Calculated properties

compound & symmetry & system & method & remark & result \\
\hline
hydroxylated hexagonal La₂O₃(0001) surface at a coverage of 10.0 OH nm⁻² & - & C atom (in C6H17N2OZr; bonded to 3 H and C; one of 2 alike) of the adsorbed product of the step O-Zr(NEtMe)3* + H2O → O-Zr(NEtMe)2(OH)* + HNEtMe (earlier: Zr(NEtMe)4 binds at O-H and loses NEtMe as HNEtMe), adsorption density 0.83 nm⁻² & r2SCAN ΔSCF on r2SCAN+rVV10 geometries & not checked against measurements; one of several forms of this termination; the surface is metastable, as it has a lower form; the product may have lower forms & initial-state part of the C 1s shift (relative to C bonded to 3 H and C in gaseous Zr(NEtMe)4) -0.41 eV \\
bare Ge(100), with buckled dimers (p(2×2)) & - & C atom (bonded to H and 2 C; one of 4 alike) of intact adsorbed benzotriazole, coverage 0.78 per nm² & r2SCAN ΔSCF on r2SCAN+rVV10 geometries & not checked against measurements & initial-state part of the C 1s shift (relative to C bonded to H and 2 C in gaseous benzotriazole, a mean over 4 such atoms) 1.40 eV \\
Pt(111) (clean surface) & - & C atom (in C6H14NSi; bonded to H, N and 2 C; one of 2 alike) of reacted SiH3(NiPr2) (split into C6H14NSi (on Pt) and 3 × H (on Pt)), adsorption density 0.94 nm⁻² & r2SCAN ΔSCF on r2SCAN+rVV10 geometries & not checked against measurements; other products may be lower & initial-state part of the C 1s shift (relative to C bonded to H, N and 2 C in gaseous SiH3(NiPr2), after adding the adsorbate-free surface's work function) 1.51 eV \\
monoclinic hafnium oxide & P2₁/c, No. 14 & complex formed by a C-for-O substitution and a Sc-for-Hf substitution, charge +3, on the O site with 3 Hf at 2.04 to 2.14 Å, atom: C with 2 O at 1.33 to 1.36 Å, 2 Hf at 2.34 to 2.62 Å and 1 Sc at 2.39 Å, part of the defect & r2SCAN ΔSCF & such values missed their lab check & C 1s BE shift due to initial-state effects, relative to the C_i defect at q = +4 -2.60 eV \\
TiN(111), with a full layer of NH in the places of the next N & - & C atom (in C4H12NSi; bonded to 3 H and C; one of 2 alike) of the adsorbed product of the step N-H* + SiH2(NEt2)2 → N-SiH2(NEt2)* + HNEt2, coverage 1.08 per nm² & r2SCAN ΔSCF on r2SCAN+rVV10 geometries & not checked against measurements; an idealized termination; the product may have lower forms & initial-state part of the C 1s shift (relative to C bonded to 3 H and C in gaseous SiH2(NEt2)2, after adding the adsorbate-free surface's work function) -0.30 eV \\
clean, distorted cubic TaN(100) surface & - & C atom (bonded to H, O and 2 C) of intact adsorbed AlMe2(OiPr), adsorption density 0.65 nm⁻² & r2SCAN ΔSCF on r2SCAN+rVV10 geometries & not checked against measurements; the thin slab distorts; the surface is metastable, as it has a lower form; the slab is probably too thin, so it may be 0.4 eV off & initial-state part of the C 1s shift (relative to C bonded to H, O and 2 C in gaseous AlMe2(OiPr), after adding the adsorbate-free surface's work function) 0.71 eV \\
p(2×1)-O/W(110) (0.5 ML, threefold hollow) & - & C atom (in C3H9Si; bonded to 3 H and Si; one of 3 alike) of the adsorbed product of the step SiMe3(NMe2) → SiMe3* + NMe2*, adsorption density 0.88 nm⁻² & r2SCAN ΔSCF on r2SCAN+rVV10 geometries & not checked against measurements; the product may have lower forms & initial-state contribution to ΔEB(C 1s), referred to the vacuum level by adding the adsorbate-free slab's work function, relative to the C site with one Si and 3 H neighbors in (CH3)3SiN(CH3)2(g) 1.35 eV \\
bare Ir(111) & - & C atom (in C2H5Ga; bonded to 3 H and C) of reacted GaEt3 (split into C2H5Ga (on Ir) and 2 × C2H5 (on Ir)), coverage 0.98 per nm² & r2SCAN ΔSCF on r2SCAN+rVV10 geometries & not checked against measurements; other products may be lower & initial-state part of the C 1s shift (relative to C bonded to 3 H and C in gaseous GaEt3, after adding the adsorbate-free surface's work function) 1.36 eV \\
Si(100)-(2×1), with one OH and one H on each dimer, and every OH on the same side of the row & - & C atom (in a molecule with no bond to the surface; bonded to H, O and C) of intact adsorbed benzaldehyde, coverage 0.85 per nm² & r2SCAN ΔSCF on r2SCAN+rVV10 geometries & not checked against measurements; the surface is metastable, as it has a lower form; at best metastable, as a reacted form is lower & initial-state part of the C 1s shift (relative to C bonded to H, O and C in gaseous benzaldehyde) 1.08 eV \\
hydroxylated anatase TiO2(001), with 4.7 terminal OH per nm² & - & C atom (in CHO2; bonded to H and 2 O) of the adsorbed product of the step OH* + HCOOH → O2CH* + H2O, coverage 0.78 per nm² & r2SCAN ΔSCF on r2SCAN+rVV10 geometries & not checked against measurements; the real surface's full reconstruction is left out; the product may have lower forms & initial-state effect on the carbon 1s binding-energy shift with respect to C bound to H and 2 O in gas-phase HCOOH 1.23 eV \\